{"compound": "amorphous HfO₂ with 6.7 OH/nm²", "system": "reaction Hf(NMe2)4 → HfC8H24N4(H)* (in which the surface's O-H bond parts, with what it took from the surface in brackets; Hf(NMe2)4 = tetrakis(dimethylamido)hafnium) at a full inhibitor layer of methoxytrimethylsilane (bound by SiMe3(OMe) + H* → SiC3H9* + CH4O; 2.5 per nm²), surface cell area 1.19 nm²", "method": "optB88-vdW//r²SCAN+rVV10", "remark": "not checked against measurements; an unconfirmed saddle; one patch of a glass that a learned potential made", "transition-state energy (relative to the separated reactants) [eV]": -0.79, "activation barrier (from the adsorbed state) [eV]": 0.38, "shift of the transition-state energy by the inhibitor (inhibited less uninhibited surface, each at its best site) [eV]": 1.49}
{"compound": "amorphous indium-zinc oxide (1:1 In:Zn)", "system": "O atom (bonded to 3 In and 1 Zn at 1.92 to 2.41 Å), no defects, quench #4", "method": "HSE06 on r²SCAN geometries", "remark": "such values missed their lab check; a learned potential made the glass", "quadrupole coupling C_Q of ¹⁷O [MHz]": 3.55}